{"compound": "Si(100)-(2×1):H with H–Si–Si–H dimers", "system": "surface Si atom (bonded to H and 2 Si, and to Cl of the adsorbate; level with the adsorbate-free surface's top heavy atom) beside reacted GeCl4 (split into Cl3Ge (on Si) and Cl (on Si)), surface coverage 0.85 nm⁻²", "method": "r2SCAN on r2SCAN+rVV10 geometries", "remark": "other products may be lower", "Bader atomic charge q(Si) in the electronic ground state [e]": 1.13, "Bader charge on Si in the core-hole state, including the charge of the hole [e]": 0.18}
{"compound": "gaseous Ir(acac)(C2H4)⁻", "system": "doublet, anion of: (acetylacetonato)(ethylene)iridium", "method": "ωB97X-D3(BJ)", "net atomic charge of iridium in the Hirshfeld scheme [e]": -0.02, "net Hirshfeld charge on the acetylacetonato ligand [e]": -0.52, "ethylene ligand charge (Hirshfeld) [e]": -0.46, "Hirshfeld spin population on the Ir atom": 0.97, "Hirshfeld spin population on the acetylacetonato ligand": 0.03, "Hirshfeld spin population on the ethylene ligand": 0.00}
{"compound": "reaction Ir(MeCp)(chd)* → Ir(cyclo[C(CH2)CHCHCHCH])(chd)* + H* on Ir(111) precovered with 7.4 O per nm²", "system": "1.61 nm² cell, chd: 1,3-cyclohexadiene", "method": "r2SCAN+rVV10//rev-vdW-DF2", "remark": "the same calculation in rev-vdW-DF2 missed its lab check on clean surfaces' barriers; the barrier may be too high, as the path starts above the reactants' lowest state; any barrier to entering the layer is left out", "E_TS − E(gas-phase reactant) [eV]": -0.34}
{"compound": "Mo(110), with half a layer of O in threefold hollows (2×1)", "system": "C atom (in C6H6, which has no bond to the surface; bonded to H and 2 C; one of 6 alike) of reacted (benzene)(1,3-cyclohexadiene)ruthenium (split into C6H8Ru (on Mo and O) and C6H6 (with no bond to the surface)), coverage 0.89 per nm²", "method": "PBEsol ΔSCF on r2SCAN+rVV10 geometries", "remark": "its lab check passed, but had no case like this; other products may be lower; a charge-transfer final state, so the main line may lie higher", "C 1s core-electron binding energy (CEBE) from E_F on a scale anchored to one measured line [eV]": 284.24}
{"compound": "a-InGaZnO (In:Ga:Zn = 1:1:2)", "system": "Zn atom (bonded to 4 O; to 3 O without the defect; 2.80 Å from the defect) at interstitial H (charge -1; as a hydroxyl; nearest metals Zn at 2.4 Å, Zn at 2.5 Å, In at 2.7 Å, Zn at 2.8 Å and Zn at 3.3 Å)", "method": "r2SCAN meta-GGA", "remark": "such values missed their lab check; a learned potential made the glass; metals trap two of the electrons, and in HSE06 such forms are almost never as stable as charge +1; includes a lasting rearrangement of the glass", "⁶⁷Zn quadrupole coupling C_Q (eQV_zz/h) [MHz]": 26.4, "electric field gradient asymmetry parameter": 0.67}
{"compound": "cleavage of hydrogen from surface-bound SiHCl3, with SiCl3 and H both staying adsorbed, on NiSi2(111) terminated by silicon", "method": "harmonic transition-state theory on optB88-vdW//rev-vdW-DF2", "remark": "the same calculation in rev-vdW-DF2 missed its lab check on barriers", "log10 of the rate constant of the forward reaction in s⁻¹ at 200 °C": 7.0, "log10 of the rate constant of the forward reaction in s⁻¹ at 300 °C": 7.9, "log10 of the rate constant of the forward reaction in s⁻¹ at 400 °C": 8.5, "log10 of the reverse rate coefficient in s⁻¹ per surface site at 300 °C, for unit coverages of the reacting species": 1.5, "log10 of the reaction probability per gas-surface collision at 300 °C": -4.0}
{"compound": "Au(111) with 3.4 Cl/nm² on the terrace", "system": "etch step *AuCl + *Cl → AuCl2(g) (the Au is an adatom, and takes Cl from the terrace), surface area of 1.16 nm² per cell", "method": "transition-state theory on rev-vdW-DF2//r2SCAN+rVV10", "remark": "not checked against measurements; the products lie above the transition state; the saddle may be that of another motion", "log10 of the barrier-crossing rate constant in s⁻¹ at 25 °C": 10.7, "log10 of the barrier-crossing rate constant in s⁻¹ at 250 °C": 11.4, "log10 of the barrier-crossing rate constant in s⁻¹ at 600 °C": 11.8}
{"compound": "gas-phase reaction ZrCl3I → ZrCl2I + Cl", "method": "PBE0-D3(BJ)", "remark": "not checked against measurements", "BDE at 298 K [kJ mol⁻¹]": 472.5, "reaction entropy at 298 K and 1 bar [J/(mol K)]": 142}
{"compound": "zincblende Si0.5Ge0.5", "space_group": "F-43m", "system": "native Si interstitial, an ordered alloy, charge +1, spin 1/2, about C1 symmetry, nucleus: Si with 3 Ge at 2.35 to 2.49 Å and 1 Si at 2.41 Å, with the most spin", "method": "PBEsol on HSE06 geometries", "remark": "this charge is never the stable one; sensitive to the k-mesh; rough, as it's sensitive to the k-mesh; the isotropic part lacks core polarization", "²⁹Si Fermi contact term [MHz]": -46.0, "anisotropic ²⁹Si hyperfine constant b (A∥ = a + 2b) [MHz]": -23.3}
{"compound": "CHNH* → CH* + NH* on Cu(111)", "method": "optB88-vdW//rev-vdW-DF2", "remark": "the same calculation in rev-vdW-DF2 missed its lab check", "E_a from the adsorbed reactant [eV]": 1.56}
{"compound": "gas-phase dissociative ionization e⁻ + Fe(C2Me2)(CO)3 → Fe(CO)3⁺ + MeC≡CMe + 2 e⁻", "system": "C2Me2: 2-butyne", "method": "PBE0-D3(BJ)//ωB97X-D3(BJ)", "remark": "not checked against measurements", "0 K thermochemical limit for the reaction [eV]": 8.77}
{"compound": "solid Mo(C16H20)(Me)2 (C16H20 has SMILES CC(C)(c1ccc[cH-]1)C(C)(C)c1ccc[cH-]1)", "system": "molecular crystal, space group P21/c, Z = 4 in the primitive cell, hypothetical structure based on the W analogue", "method": "rev-vdW-DF2", "mean Mo-C bond length [Å]": 2.298, "shortest H···H contact between neighboring molecules [Å]": 2.04, "minimum intermolecular C–H distance [Å]": 2.67, "shortest C···C contact between neighboring molecules [Å]": 3.34}
{"compound": "Al2O3 on (0001) 4H-SiC", "system": "Al atom (bonded to 6 O at 1.74 to 2.07 Å; 5.8 Å into the amorphous Al2O3 from the interface at the C face (000-1) of 4H-SiC) in a stack", "method": "HSE06 hybrid DFT", "remark": "one small model of the interface", "IAO-derived net atomic charge q(Al) in the ground state [e]": 1.28}
{"compound": "elementary step cyclo[CH2CH2CH2CH2CH2CH2CHCH]* → cyclo[CH2CH2CH2CHCH2CH2CHCH]* + H* on the Rh(211) surface", "method": "RPBE//rev-vdW-DF2", "remark": "not checked against measurements", "energy of reaction with all species adsorbed separately [eV]": 0.77}
{"compound": "OH-terminated m-HfO2(-111) (terminal OH: 2.3 nm⁻², bridging OH: 2.3 nm⁻²)", "system": "O atom (in C6H15O3Si; bonded to C and Si) of the adsorbed product of the step O-H* + Si(OEt)4 → O-Si(OEt)3* + EtOH, surface coverage 0.76 nm⁻²", "method": "r2SCAN ΔSCF on r2SCAN+rVV10 geometries", "remark": "its lab check passed, but had no case like this; the product may have lower forms", "O 1s BE (vs. E_vac of the adsorbate-free surface, one-point calibration to experiment) [eV]": 536.42, "O 1s chemical shift referenced to the substrate's own O 1s line [eV]": 1.21, "O 1s XPS shift due to initial-state effects, measured from the substrate's own peak [eV]": -0.27, "final-state term of ΔE_B(O 1s) relative to the substrate peak [eV]": 1.48}
{"compound": "reaction MoCp2(NH)* → MoCp2* + NH* on Mo/N-terminated β-Mo2N(001)", "method": "harmonic transition-state theory on optB88-vdW//rev-vdW-DF2", "remark": "the same calculation in rev-vdW-DF2 missed its lab check on barriers; the barrier may be far too high, as the path may not begin at the reactant's lowest pose", "log10 of the reverse rate coefficient in s⁻¹ per surface site at 300 °C, for unit coverages of the reacting species": 3.5}
{"compound": "gaseous TaH4", "system": "name: tantalum tetrahydride", "method": "binary-encounter-Bethe (BEB) theory on Hartree-Fock orbitals with an ωB97M-V threshold", "remark": "not checked against measurements; Hartree-Fock's electronic state may differ from DFT's", "total ionisation cross section σ_ion for 8 eV electrons [Å²]": 0.00555, "total ionisation cross section σ_ion for 10 eV electrons [Å²]": 0.207, "total ionisation cross section σ_ion for 12 eV electrons [Å²]": 0.398, "total ionisation cross section σ_ion for 15 eV electrons [Å²]": 1.60, "total ionisation cross section σ_ion for 20 eV electrons [Å²]": 3.57, "total ionisation cross section σ_ion for 30 eV electrons [Å²]": 5.74}
{"compound": "the gas-phase ligand exchange ZrF4 + AlCl3 → ZrClF3 + AlCl2F", "method": "ωB97M-V//ωB97X-D3(BJ)", "remark": "not checked against measurements", "enthalpy change of the reaction at 298 K [kJ mol⁻¹]": 0.1, "ΔG_rxn (100 °C, 1 bar) [kJ mol⁻¹]": -7.4, "ΔG_rxn (200 °C, 1 bar) [kJ mol⁻¹]": -9.4, "ΔG_rxn (300 °C, 1 bar) [kJ mol⁻¹]": -11.3, "ΔG_rxn (400 °C, 1 bar) [kJ mol⁻¹]": -13.2}
{"compound": "La–Ti co-doped polar o-phase HfO2 (Pca2_1) with La on 12.5% and Ti on 6.25% of cation sites, compensated by vacancies on 3.12% of O sites", "system": "zero external stress, random alloy modelled by one Hf26La4Ti2O62 SQS", "method": "DFT-LDA", "remark": "not checked against measurements; the polar phase is strongly distorted; uncertain, as one strain is very soft", "bulk modulus (Voigt–Reuss–Hill average) [GPa]": 196, "arithmetic mean of the Voigt and Reuss shear moduli [GPa]": 77}
{"compound": "AlOF (amorphous)", "system": "reaction Al* + F* + Ga(NMe2)3(g) → Al(NMe2)* + GaF(NMe2)2(g) at a top Al atom (originally bonded to 4 F and 2 O), rebuilt surface, 1.39 nm² simulation cell", "method": "ωB97M-V//r2SCAN+rVV10", "remark": "not checked against measurements; one site of one small amorphous model", "ΔE_rxn for the ligand-uptake step [eV]": -0.01}
{"compound": "W/o-Hf0.5Zr0.5O2/W stack in short circuit ((001)-oriented Pca2_1 film, (110)-oriented metal)", "system": "8 cation planes thick, ordered alloy, bcc W strained to fit the film, abrupt single-domain model, polarization counted from cubic fluorite, with 1/2 O removed and 1/2 N added for each outermost cation at its top interface, polarized away from the top interface", "method": "RPBE on r2SCAN+rVV10 geometries", "remark": "not checked against measurements; includes any change in the interface's reconstruction", "energy change from the stoichiometric interface (relative to O2 and N2 at 0 K, uncorrected) [eV per O replaced]": 1.86}
{"compound": "Cl_Si substitutional defect at the coincidence-site-lattice interface of Si-terminated CoSi2(111) and Ru(0001)", "system": "0.86 nm² of interface per solute atom, supercell with 7:13 surface cells, rotation angle 5.2°, in-plane strains in Ru of 2% and 2%", "method": "RPBE", "remark": "the same calculation in r2SCAN missed its lab check; an idealized interface, with no sites tried inside the Ru; the conductor would break within itself first", "change in Griffith work of interfacial separation per solute atom (Rice-Wang, negative if embrittling), solute on the ruthenium fracture surface [eV]": -3.52}
{"compound": "CH3 on CoSi(100) with mixed Co/Si termination", "system": "in-plane cell area 1.17 nm²", "method": "optB88-vdW//rev-vdW-DF2", "remark": "not checked against measurements; the surface itself rearranges; lies above a mixture of thinner and denser layers in rev-vdW-DF2", "E_ads per adsorbate at 12.8 nm⁻² (average, negative = bound) [eV]": -1.10}
{"compound": "a free-standing (101) film of 8 cation layers cut from polar orthorhombic (Pca21) Hf0.5Zr0.5O2", "system": "polar axis c, Hf and Zr in alternate planes, with 5 H2O taken up on each face per 37 Å² cell", "method": "r2SCAN on r2SCAN+rVV10 geometries", "remark": "the same calculation in r2SCAN+rVV10 missed its lab check; includes the effect of the field from its faces' net charge", "mean H2O uptake energy per molecule, relative to the adsorbate-free film (negative if downhill) [eV]": -1.192}